Relaxed structures from a DFT study of Ca on B's site at the coherent twin boundary on (111) in BAs (F-43m); a rotation twin

They can include metastable forms, forms that only their symmetry keeps from distorting, and reference structures, such as a clean host or a free molecule. Many lattices were held, and may come from another functional. Learned potentials proposed many of the starting structures, and made any amorphous part.

A periodic cell with the fault and a point defect at one site (144 As, 143 B and 1 Ca atoms, charge -1), relaxed in r2SCAN:
288
Lattice="10.1538 -5.8623 0 0 11.7246 0 0 0 33.2042" pbc="T T T"
Ca 9.284 5.358 0.359
As 5.099 2.943 2.049
As 5.092 -2.914 2.052
As 8.483 -2.914 2.053
As 3.41 0.009 2.058
As 6.787 0.016 2.052
As 1.713 2.948 2.058
As 8.509 2.938 2.054
As 0.023 5.865 2.051
As 3.408 5.867 2.052
As 6.8 5.899 2.055
As 1.719 8.802 2.053
As 0.143 0.081 2.552
B 6.794 1.976 2.745
B 5.11 4.894 2.745
B 6.79 -3.879 2.752
B 5.101 -0.959 2.756
B 8.482 -0.962 2.752
B 3.405 1.965 2.752
B 1.721 4.896 2.756
B 0.037 7.818 2.752
B 3.409 7.825 2.752
B 1.802 -1 2.868
B 0.036 2.059 2.868
B 8.507 4.911 2.863
As 6.794 -3.891 4.831
As 5.106 -0.967 4.836
As 8.487 -0.957 4.835
As 3.411 1.968 4.828
As 6.795 1.973 4.83
As 1.716 4.904 4.837
As 5.107 4.896 4.829
As 0.029 7.827 4.831
As 3.416 7.827 4.835
As 1.775 -0.997 4.906
As 0.025 2.034 4.906
As 8.467 4.887 4.889
B 8.485 -4.859 5.539
B 6.798 -1.937 5.525
B 1.724 0.994 5.538
B 5.103 0.99 5.519
B 8.485 0.995 5.521
B 3.41 3.923 5.519
B 5.105 6.849 5.521
B 1.722 6.854 5.526
B 0.036 9.776 5.539
B 3.447 -1.963 5.581
B 6.779 3.913 5.558
B 0.024 3.965 5.581
As 8.481 -4.869 7.604
As 3.429 -1.955 7.627
As 6.794 -1.942 7.598
As 1.719 0.992 7.603
As 5.1 0.989 7.594
As 8.483 0.992 7.596
As 0.022 3.946 7.626
As 3.407 3.921 7.594
As 6.78 3.913 7.614
As 5.102 6.849 7.596
As 1.716 6.854 7.599
As 0.025 9.778 7.604
B 5.112 -2.927 8.308
B 8.485 -2.913 8.297
B 0.023 0.012 8.288
B 3.412 0.009 8.294
B 6.792 0.012 8.288
B 1.715 2.949 8.293
B 5.092 2.939 8.299
B 8.48 2.942 8.293
B 0.022 5.89 8.309
B 3.408 5.874 8.288
B 6.789 5.872 8.294
B 1.721 8.803 8.297
As 5.101 -2.926 10.391
As 8.479 -2.92 10.385
As 0.017 0.01 10.379
As 3.404 0.009 10.383
As 6.787 0.009 10.381
As 1.71 2.942 10.383
As 5.09 2.938 10.386
As 8.477 2.94 10.383
As 0.017 5.88 10.391
As 3.402 5.871 10.381
As 6.785 5.871 10.383
As 1.711 8.802 10.385
B 8.478 -4.877 11.077
B 3.404 -1.947 11.078
B 6.788 -1.944 11.082
B 1.709 0.986 11.076
B 5.094 0.984 11.079
B 8.475 0.988 11.081
B 0.017 3.92 11.078
B 3.4 3.917 11.079
B 6.783 3.916 11.077
B 1.71 6.849 11.081
B 5.093 6.845 11.081
B 0.016 9.779 11.076
As 8.474 -4.879 13.141
As 3.398 -1.948 13.142
As 6.783 -1.947 13.144
As 1.704 0.983 13.14
As 5.089 0.983 13.142
As 8.472 0.984 13.144
As 0.012 3.915 13.142
As 3.396 3.915 13.142
As 6.781 3.914 13.142
As 1.706 6.846 13.144
As 5.089 6.844 13.143
As 0.012 9.777 13.141
B 6.78 -3.903 13.83
B 1.704 -0.972 13.829
B 5.088 -0.972 13.831
B 8.473 -0.971 13.832
B 0.011 1.96 13.829
B 3.395 1.959 13.829
B 6.779 1.96 13.832
B 1.703 4.891 13.831
B 5.088 4.89 13.831
B 8.472 4.891 13.829
B 0.011 7.822 13.83
B 3.396 7.822 13.831
As 6.776 -3.906 15.897
As 1.699 -0.974 15.897
As 5.083 -0.974 15.897
As 8.469 -0.974 15.898
As 0.007 1.957 15.897
As 3.391 1.957 15.897
As 6.776 1.957 15.898
As 1.699 4.888 15.898
As 5.084 4.888 15.898
As 8.468 4.888 15.897
As 0.007 7.82 15.897
As 3.392 7.82 15.898
B 5.082 -2.929 16.585
B 8.467 -2.929 16.585
B 0.006 0.002 16.585
B 3.39 0.002 16.585
B 6.775 0.002 16.585
B 1.698 2.933 16.585
B 5.082 2.933 16.585
B 8.467 2.933 16.585
B 0.005 5.865 16.586
B 3.39 5.864 16.585
B 6.775 5.864 16.585
B 1.698 8.796 16.585
As 5.078 -2.932 18.653
As 8.463 -2.932 18.653
As 0.001 -0.001 18.653
As 3.386 0 18.653
As 6.77 -0.001 18.652
As 1.694 2.93 18.653
As 5.078 2.931 18.652
As 8.463 2.931 18.653
As 0.001 5.862 18.653
As 3.386 5.861 18.652
As 6.77 5.862 18.653
As 1.693 8.793 18.653
B 6.768 -1.956 19.339
B 1.692 0.976 19.341
B 5.077 0.977 19.339
B 8.461 0.976 19.34
B 0 3.907 19.34
B 3.385 3.906 19.339
B 6.769 3.907 19.341
B 1.692 6.838 19.339
B 5.077 6.838 19.34
B 8.462 6.838 19.341
B 0 9.769 19.341
B 3.384 9.769 19.341
As 6.763 -1.959 21.406
As 10.149 -1.959 21.408
As 1.687 0.973 21.409
As 5.072 0.974 21.406
As 8.456 0.972 21.408
As 3.381 3.903 21.406
As 6.765 3.904 21.409
As 10.149 3.904 21.409
As 1.686 6.834 21.405
As 5.071 6.834 21.408
As 8.456 6.835 21.409
As 3.379 9.766 21.408
B 10.148 -3.914 22.097
B 5.071 -0.979 22.091
B 8.453 -0.983 22.091
B 3.379 1.949 22.096
B 6.762 1.949 22.096
B 10.147 1.948 22.095
B 1.689 4.878 22.091
B 5.07 4.879 22.096
B 8.456 4.881 22.097
B 3.376 7.81 22.091
B 6.762 7.811 22.095
B 1.686 10.743 22.097
As 10.144 -3.917 24.164
As 5.065 -0.98 24.156
As 8.448 -0.989 24.155
As 3.375 1.947 24.163
As 6.757 1.946 24.163
As 10.142 1.942 24.162
As 1.686 4.873 24.156
As 5.065 4.876 24.163
As 8.451 4.877 24.164
As 3.37 7.808 24.155
As 6.755 7.81 24.162
As 1.682 10.74 24.164
B 8.449 -2.94 24.848
B 10.144 -0.023 24.834
B 8.448 2.921 24.85
B 6.755 5.853 24.85
B 1.681 8.784 24.848
B 5.054 8.793 24.834
B 3.374 -0.006 24.852
B 6.758 -0.009 24.852
B 1.684 2.922 24.852
B 5.066 2.923 24.856
B 3.373 5.855 24.852
B 10.143 5.854 24.856
As 8.438 -2.944 26.937
As 3.37 -0.006 26.943
As 6.753 -0.011 26.946
As 10.139 -0.037 26.915
As 1.681 2.919 26.943
As 8.445 2.914 26.938
As 3.369 5.851 26.946
As 6.748 5.854 26.939
As 10.141 5.854 26.948
As 1.671 8.776 26.937
As 5.039 8.796 26.915
As 5.059 2.919 26.95
B 10.14 -3.913 27.637
B 5.057 -0.983 27.637
B 8.445 -0.994 27.633
B 3.368 1.943 27.649
B 6.753 1.943 27.641
B 10.136 1.9 27.585
B 1.679 4.869 27.637
B 5.06 4.874 27.641
B 8.445 4.874 27.633
B 3.363 7.808 27.634
B 6.715 7.825 27.585
B 1.683 10.735 27.636
As 10.137 1.894 29.63
As 6.71 7.83 29.63
As 10.143 -3.915 29.705
As 5.056 -0.979 29.712
As 8.443 -0.993 29.707
As 3.349 1.932 29.725
As 6.75 1.941 29.713
As 1.682 4.866 29.712
As 5.057 4.873 29.714
As 8.453 4.879 29.7
As 3.363 7.807 29.707
As 1.682 10.74 29.704
B 8.392 -4.841 30.275
B 0.005 9.686 30.274
B 6.744 -1.955 30.396
B 10.139 -1.963 30.405
B 5.052 0.975 30.412
B 8.444 0.958 30.39
B 3.371 3.886 30.412
B 6.762 3.903 30.387
B 1.68 6.817 30.396
B 5.053 6.832 30.39
B 3.37 9.76 30.405
B 1.664 0.96 30.452
As 0.114 9.359 32.249
As 8.163 -4.584 32.25
As 3.384 -1.951 32.487
As 6.719 -1.894 32.49
As 1.554 0.896 32.545
As 8.426 0.922 32.478
As 5.044 0.986 32.494
As 0.003 3.905 32.487
As 3.378 3.872 32.494
As 6.779 3.912 32.459
As 1.721 6.764 32.49
As 5.012 6.834 32.478
B 8.49 2.84 33.12
B 6.705 5.93 33.121
B 8.408 -2.811 33.165
B 3.337 0.018 33.173
B 6.715 0.02 33.175
B 10.152 -0.011 33.174
B 1.685 2.879 33.173
B 5.082 2.933 33.176
B 3.376 5.803 33.175
B 1.771 8.686 33.165
B 5.067 8.795 33.175

A periodic cell with the fault and a point defect at one site (144 As, 143 B and 1 Ca atoms, charge -1), relaxed in r2SCAN:
288
Lattice="10.1538 -5.8623 0 0 11.7246 0 0 0 33.2042" pbc="T T T"
Ca 0.873 -0.504 0.361
As 5.056 -2.918 2.048
As 8.441 -2.914 2.058
As 3.355 0.037 2.053
As 6.747 0.006 2.05
As 10.131 0.004 2.05
As 1.671 2.95 2.052
As 5.063 2.95 2.051
As 8.435 2.941 2.053
As 3.368 5.88 2.051
As 6.745 5.872 2.058
As 1.646 8.801 2.053
As 10.012 -5.78 2.553
B 5.046 -0.967 2.742
B 3.364 1.985 2.75
B 1.674 4.902 2.75
B 3.361 7.84 2.743
B 6.75 -3.896 2.75
B 8.434 -0.966 2.754
B 6.746 1.963 2.75
B 10.118 1.957 2.75
B 5.054 4.905 2.754
B 10.119 -3.802 2.867
B 1.649 -0.951 2.862
B 8.354 4.864 2.867
As 6.745 -3.893 4.826
As 5.048 -0.965 4.827
As 8.439 -0.957 4.834
As 3.36 1.972 4.828
As 6.739 1.965 4.833
As 10.126 1.967 4.829
As 1.668 4.907 4.833
As 5.049 4.896 4.835
As 3.361 7.836 4.827
As 10.13 -3.827 4.905
As 1.688 -0.974 4.888
As 8.38 4.866 4.904
B 8.432 -4.867 5.536
B 6.746 -1.938 5.517
B 1.67 1.004 5.537
B 5.05 0.988 5.519
B 8.433 0.993 5.523
B 3.357 3.926 5.523
B 10.119 3.915 5.538
B 1.67 6.858 5.519
B 5.053 6.853 5.517
B 3.377 -1.949 5.556
B 10.131 -1.896 5.58
B 6.708 3.9 5.58
As 8.435 -4.87 7.601
As 3.375 -1.948 7.612
As 6.747 -1.941 7.592
As 10.132 -1.916 7.625
As 1.674 0.994 7.603
As 5.053 0.987 7.594
As 8.438 0.992 7.596
As 3.36 3.921 7.596
As 6.725 3.908 7.625
As 10.13 3.916 7.603
As 1.671 6.855 7.594
As 5.055 6.852 7.592
B 10.132 -5.849 8.286
B 5.063 -2.923 8.297
B 8.44 -2.913 8.292
B 3.366 0.01 8.292
B 6.747 0.012 8.286
B 10.133 0.028 8.306
B 5.042 2.935 8.306
B 8.434 2.942 8.295
B 1.67 2.95 8.295
B 3.363 5.875 8.286
B 6.743 5.872 8.292
B 1.674 8.805 8.292
As 10.137 -5.852 10.378
As 5.065 -2.924 10.383
As 8.444 -2.919 10.381
As 3.369 0.009 10.381
As 6.753 0.01 10.378
As 10.138 0.019 10.389
As 1.676 2.943 10.383
As 5.053 2.936 10.389
As 8.444 2.94 10.383
As 3.368 5.872 10.378
As 6.75 5.871 10.382
As 1.677 8.803 10.381
B 8.445 -4.876 11.074
B 3.371 -1.946 11.075
B 6.754 -1.944 11.077
B 10.138 -1.942 11.076
B 1.676 0.986 11.074
B 5.061 0.983 11.079
B 8.444 0.987 11.08
B 3.367 3.919 11.079
B 6.75 3.915 11.076
B 10.138 3.918 11.074
B 5.061 6.847 11.077
B 1.679 6.85 11.079
As 8.451 -4.879 13.138
As 3.375 -1.948 13.139
As 6.759 -1.947 13.14
As 10.143 -1.946 13.139
As 1.681 0.984 13.138
As 5.066 0.982 13.141
As 8.449 0.984 13.142
As 3.373 3.916 13.142
As 6.758 3.915 13.14
As 10.144 3.915 13.138
As 1.683 6.847 13.141
As 5.066 6.846 13.14
B 6.76 -3.902 13.827
B 10.144 -3.902 13.827
B 1.683 -0.971 13.827
B 5.067 -0.972 13.829
B 8.452 -0.971 13.829
B 3.375 1.96 13.827
B 6.759 1.96 13.829
B 10.144 1.96 13.827
B 1.682 4.892 13.829
B 5.067 4.891 13.829
B 8.452 4.891 13.827
B 3.376 7.823 13.829
As 6.765 -3.905 15.895
As 10.15 -3.905 15.894
As 1.688 -0.973 15.894
As 5.073 -0.974 15.896
As 8.458 -0.974 15.896
As 3.381 1.957 15.894
As 6.766 1.957 15.896
As 10.15 1.958 15.895
As 1.688 4.889 15.895
As 5.073 4.889 15.895
As 8.458 4.889 15.895
As 3.381 7.82 15.895
B 10.151 -5.859 16.583
B 5.074 -2.928 16.583
B 8.459 -2.929 16.583
B 3.381 0.003 16.583
B 6.766 0.002 16.583
B 10.151 0.003 16.583
B 1.689 2.934 16.583
B 5.074 2.934 16.583
B 8.459 2.934 16.583
B 3.382 5.865 16.583
B 6.766 5.865 16.583
B 1.689 8.797 16.583
As 5.079 -2.931 18.649
As 5.08 2.93 18.65
As 0.003 5.862 18.65
As 8.464 -2.932 18.651
As 0.002 0 18.651
As 3.387 0 18.651
As 6.772 -0.001 18.65
As 1.695 2.931 18.65
As 8.465 2.931 18.651
As 3.387 5.862 18.65
As 6.772 5.862 18.65
As 1.695 8.794 18.651
B 8.465 -4.886 19.339
B 3.388 -1.955 19.339
B 6.772 -1.956 19.337
B 1.696 0.976 19.339
B 5.081 0.975 19.338
B 8.466 0.976 19.337
B 0.004 3.907 19.338
B 3.389 3.907 19.336
B 6.773 3.907 19.338
B 1.696 6.839 19.338
B 5.08 6.839 19.337
B 0.003 9.77 19.339
As 8.47 -4.889 21.407
As 3.393 -1.958 21.407
As 6.777 -1.959 21.403
As 1.701 0.973 21.407
As 5.087 0.972 21.405
As 8.472 0.972 21.403
As 0.009 3.903 21.405
As 3.395 3.904 21.403
As 6.779 3.904 21.406
As 1.702 6.836 21.405
As 5.086 6.837 21.403
As 0.009 9.767 21.407
B 6.778 -3.913 22.094
B 1.701 -0.981 22.095
B 5.087 -0.983 22.093
B 8.468 -0.983 22.089
B 0.009 1.949 22.095
B 3.395 1.949 22.093
B 6.781 1.948 22.089
B 1.704 4.879 22.088
B 5.087 4.884 22.089
B 8.471 4.881 22.095
B 0.01 7.811 22.093
B 3.395 7.812 22.094
As 6.782 -3.915 24.161
As 1.705 -0.984 24.162
As 5.092 -0.985 24.161
As 8.471 -0.988 24.154
As 0.013 1.947 24.162
As 3.403 1.949 24.159
As 6.787 1.946 24.153
As 1.71 4.875 24.152
As 5.092 4.883 24.154
As 8.475 4.878 24.163
As 0.015 7.805 24.16
As 3.4 7.809 24.161
B 8.473 -2.939 24.85
B 3.401 -0.009 24.847
B 1.708 2.924 24.845
B 5.104 2.931 24.832
B 8.476 2.922 24.847
B 0.014 5.84 24.832
B 6.782 5.857 24.85
B 1.709 8.784 24.847
B 5.091 -2.939 24.854
B 0.013 -0.007 24.855
B 6.784 -0.008 24.851
B 3.399 5.855 24.85
As 5.097 -2.942 26.948
As 8.475 -2.943 26.941
As 0.015 -0.008 26.947
As 3.409 -0.007 26.936
As 6.788 -0.01 26.944
As 1.718 2.92 26.935
As 5.117 2.935 26.913
As 8.485 2.914 26.936
As 0.017 5.826 26.913
As 3.403 5.852 26.944
As 6.787 5.856 26.941
As 1.711 8.777 26.936
B 6.788 -3.919 27.648
B 1.712 -0.988 27.631
B 5.096 -0.988 27.639
B 8.477 -0.993 27.635
B 6.793 1.946 27.632
B 0.016 1.951 27.635
B 3.441 1.964 27.583
B 1.712 4.869 27.632
B 5.099 4.88 27.636
B 8.473 4.873 27.636
B 0.021 7.763 27.584
B 3.404 7.806 27.639
As 3.445 1.968 29.627
As 0.018 7.756 29.628
As 6.806 -3.93 29.724
As 1.702 -0.983 29.698
As 5.098 -0.989 29.712
As 8.473 -0.996 29.71
As 0.013 1.948 29.703
As 6.792 1.945 29.706
As 1.712 4.87 29.706
As 5.099 4.884 29.711
As 8.473 4.878 29.704
As 3.406 7.804 29.712
B 1.764 1.022 30.272
B 10.151 3.823 30.273
B 3.393 -1.959 30.385
B 6.784 -1.976 30.41
B 5.103 0.97 30.389
B 8.475 0.954 30.395
B 0.016 3.9 30.403
B 3.411 3.908 30.395
B 6.785 3.898 30.404
B 1.712 6.821 30.389
B 5.103 6.837 30.41
B 8.492 -4.902 30.451
As 1.988 1.278 32.248
As 10.041 3.502 32.249
As 8.601 -4.966 32.544
As 6.778 -1.988 32.492
As 10.151 -1.957 32.485
As 3.376 -1.949 32.457
As 8.434 0.903 32.489
As 5.142 0.973 32.476
As 6.77 3.912 32.485
As 3.435 3.969 32.489
As 1.729 6.785 32.476
As 5.111 6.849 32.492
B 3.449 0.069 33.119
B 1.665 8.704 33.119
B 8.47 -2.982 33.172
B 5.074 -2.929 33.174
B 6.779 -0.058 33.173
B 8.384 2.824 33.165
B 5.088 2.934 33.173
B 1.747 3.052 33.164
B 0.004 5.852 33.173
B 3.44 5.884 33.174
B 6.818 5.881 33.173
